{"compound": "BiTe", "space_group": "R3m", "method": "r2SCAN+rVV10", "ratio of the second-greatest to the greatest of the three principal plasma energies": 1, "share of sunlight that a flat surface absorbs [%]": 37, "plasmonic quality −ε1/ε2 at 350 nm": 1.38, "reflectance at 350 nm [%]": 74, "contrast of the reflectance between polarisations at 350 nm [points]": 6}
{"compound": "Cd2S3Zn", "space_group": "Imm2", "method": "DFT-r2SCAN", "calculated band gap [eV]": 1.8}
{"compound": "Cr2FO4", "space_group": "C2/c", "system": "gap: HSE06, wavelength: 193, thickness: 500", "method": "r2SCAN with independent particles and HSE06's gap, at long wavelengths", "long-wave refractive index by independent particles": 2.24, "long-wave birefringence by independent particles": 0.208}
{"compound": "ScTi3N4", "space_group": "Pm-3m", "method": "DFT-r2SCAN", "density [g/cm³]": 5.14, "energy above competing phases [meV/atom]": 35, "cohesive energy [eV/atom]": 6.62, "states at Fermi level [per eV per atom]": 0.38}